In2Rh (Fm-3m, no. 225), (111) face, thickness t = 10.9 Å
functional: mBEEF
theoretical Eg: 0.00 eV